Crystal  Symmetry  System  Method  Remark  ¹⁷⁷Hf Fermi contact hyperfine interaction [MHz]  Axial part (A∥ − A_iso)/2 of the ¹⁷⁷Hf hyperfine tensor [MHz]
m-HfO2  -  C_O–W_Hf center, charge -2, spin 1, on the O site with 4 Hf at a mean 2.20 Å, about C1 symmetry, nucleus: Hf with 7 O at 2.02 to 2.31 Å, 3.29 Å from the atom with the most spin  PBEsol on HSE06 geometries  hardly checked against measurements for such a metal; the isotropic part lacks core polarization  8.16  0.18
HfSiO4  I41/amd  Sn on Hf's site, charge -1, spin 1/2, about D2d symmetry, nucleus: Hf with 8 O at 2.08 to 2.27 Å, 6.59 Å from the atom with the most spin, mean of 4 alike  r2SCAN on HSE06 geometries  this charge is never the stable one; the isotropic part lacks core polarization  3.15  0.16
hafnium zirconium oxide (HfZrO4)  Pc, no. 7  F_O–F_O center, polar orthorhombic phase, Hf and Zr in alternate (001) planes, charge +1, spin 1/2, on the O site with 1 Hf and 2 Zr at a mean 2.11 Å and the O site with 2 Hf and 1 Zr at a mean 2.11 Å, about C1 symmetry, nucleus: Hf with 7 O at 2.06 to 2.32 Å, 3.27 Å from the atom with the most spin  HSE06 hybrid DFT  hardly checked against measurements for such a metal; this charge is never the stable one; the isotropic part lacks core polarization  -10.9  1.56